DFT results

formula, space group, functional, remark, result, measured
Ag3Ga2AlSe6, "I-4, tetragonal", HSE06, -, electronic contribution to the dielectric constant 6.56; refractive index 2.56; birefringence Δn 0.042; reflectance in the transparent region below the gap 0.192; electronic polarizability 46.1 Å³ per formula unit, -
LiSrGaN2, "C2/m, monoclinic", r²SCAN, -, electronic contribution to the dielectric constant 5.53; ε_ionic 14.5; refractive index 2.35; birefringence Δn 0.021; reflectance in the transparent region below the gap 0.163; electronic polarizability 9.31 Å³ per formula unit, -
CuAu-ordered CuAlSe2, -, r2SCAN and r2SCAN+rVV10, -, electronic contribution to the dielectric constant 6.11; ε_ionic 2.45; refractive index 2.47; birefringence Δn 0.268; reflectance in the transparent region below the gap 0.180; electronic polarizability 12.8 Å³ per formula unit, "CuAlSe2 (I-42d): electronic permittivity = 6.3 (298 K, from refractive index squared); CuAlSe2 (chalcopyrite, I-42d): refractive index = 2.6"
B2AsP, P-4m2, HSE06, -, electronic contribution to the dielectric constant 8.67; refractive index 2.94; birefringence Δn 0.007; reflectance in the transparent region below the gap 0.243; electronic polarizability 8.68 Å³ per formula unit, -
VMoO5, "Cm, monoclinic", HSE06, -, electronic contribution to the dielectric constant 8.04; refractive index 2.84; birefringence Δn 1.837; reflectance in the transparent region below the gap 0.229; electronic polarizability 15.1 Å³ per formula unit, -
Na4MgGe2Se6, "C2, monoclinic", r²SCAN, -, electronic contribution to the dielectric constant 5.09; ε_ionic 5.58; refractive index 2.26; birefringence Δn 0.146; reflectance in the transparent region below the gap 0.149; electronic polarizability 43.4 Å³ per formula unit, -
Ga2Al2Sb2O9, "Pbam, orthorhombic", HSE06, -, electronic contribution to the dielectric constant 3.80; refractive index 1.95; birefringence Δn 0.058; reflectance in the transparent region below the gap 0.104; electronic polarizability 21.0 Å³ per formula unit, -
LiDyO2, "Pnma, orthorhombic", r²SCAN, -, electronic contribution to the dielectric constant 3.56; ε_ionic 10.8; refractive index 1.89; birefringence Δn 0.111; reflectance in the transparent region below the gap 0.094; electronic polarizability 5.43 Å³ per formula unit, -
NiS6F2, C2/m, r2SCAN and r2SCAN+rVV10, -, electronic contribution to the dielectric constant 5.37; ε_ionic 0.95; refractive index 2.32; birefringence Δn 0.741; reflectance in the transparent region below the gap 0.158; electronic polarizability 23.7 Å³ per formula unit, -
Na3BN2, P21/c, HSE06, -, electronic contribution to the dielectric constant 2.99; refractive index 1.73; birefringence Δn 0.118; reflectance in the transparent region below the gap 0.071; electronic polarizability 7.77 Å³ per formula unit, -
La2MnVO6, "P2_1/c, monoclinic", HSE06, -, electronic contribution to the dielectric constant 5.38; refractive index 2.32; birefringence Δn 0.074; reflectance in the transparent region below the gap 0.158; electronic polarizability 17.7 Å³ per formula unit, -
ZnBeS2, "I-42d, tetragonal", HSE06, -, electronic contribution to the dielectric constant 5.08; refractive index 2.25; birefringence Δn 0.025; reflectance in the transparent region below the gap 0.148; electronic polarizability 9.24 Å³ per formula unit, -
CoPdPt2O6, "Cmmm, orthorhombic", HSE06, -, electronic contribution to the dielectric constant 7.22; refractive index 2.69; birefringence Δn 0.177; reflectance in the transparent region below the gap 0.209; electronic polarizability 17.9 Å³ per formula unit, -
Sr3Ti2MoO9, "C2/m, monoclinic", HSE06, -, electronic contribution to the dielectric constant 6.03; refractive index 2.46; birefringence Δn 0.081; reflectance in the transparent region below the gap 0.178; electronic polarizability 27.6 Å³ per formula unit, -
BiScO4, "Cmmm, orthorhombic", r²SCAN, -, electronic contribution to the dielectric constant 5.39; ε_ionic 11.6; refractive index 2.32; birefringence Δn 0.288; reflectance in the transparent region below the gap 0.158; electronic polarizability 11.0 Å³ per formula unit, -
Ba2NbO3N, Cmcm, r²SCAN, has imaginary modes, electronic contribution to the dielectric constant 5.92; refractive index 2.43; birefringence Δn 0.572; reflectance in the transparent region below the gap 0.174; electronic polarizability 17.0 Å³ per formula unit; maximum polar LO phonon wavenumber 918 cm⁻¹, -
rock salt SrPo, -, r2SCAN and r2SCAN+rVV10, -, electronic contribution to the dielectric constant 6.16; ε_ionic 4.82; refractive index 2.48; birefringence Δn 0.000; reflectance in the transparent region below the gap 0.181; electronic polarizability 11.9 Å³ per formula unit, -
Zn2SiO4, Pbca, HSE06, -, electronic contribution to the dielectric constant 3.04; refractive index 1.74; birefringence Δn 0.025; reflectance in the transparent region below the gap 0.073; electronic polarizability 7.78 Å³ per formula unit, "Zn2SiO4 (willemite, R-3): size of the birefringence = 0.03 (at 589 nm); Zn2SiO4 (β): refractive index = 1.7 (at 589 nm, mean index)"
Ag2GaAlSe4, "I-4, tetragonal", HSE06, -, electronic contribution to the dielectric constant 6.36; refractive index 2.52; birefringence Δn 0.049; reflectance in the transparent region below the gap 0.187; electronic polarizability 29.8 Å³ per formula unit, -
Ba2MnSnO6, "Fm-3m, cubic", r2SCAN+U and HSE06, -, electronic contribution to the dielectric constant 5.53; ε_ionic 15.7; refractive index 2.35; birefringence Δn 0.000; reflectance in the transparent region below the gap 0.163; electronic polarizability 18.6 Å³ per formula unit, -
Ag4TeO5, "I4/m, tetragonal", HSE06, -, electronic contribution to the dielectric constant 5.93; refractive index 2.44; birefringence Δn 0.091; reflectance in the transparent region below the gap 0.175; electronic polarizability 20.4 Å³ per formula unit, -
CuAuGa2S4, "I-4, tetragonal", HSE06, -, electronic contribution to the dielectric constant 6.89; refractive index 2.63; birefringence Δn 0.034; reflectance in the transparent region below the gap 0.201; electronic polarizability 25.1 Å³ per formula unit, -
SrLa2Cr2O7, "I4/mmm, tetragonal", HSE06, -, electronic contribution to the dielectric constant 4.60; refractive index 2.15; birefringence Δn 0.037; reflectance in the transparent region below the gap 0.133; electronic polarizability 19.9 Å³ per formula unit, -
PtOF2, "Pca2_1, orthorhombic", r2SCAN and r2SCAN+rVV10, -, electronic contribution to the dielectric constant 5.63; ε_ionic 1.38; refractive index 2.37; birefringence Δn 0.577; reflectance in the transparent region below the gap 0.166; electronic polarizability 6.55 Å³ per formula unit, -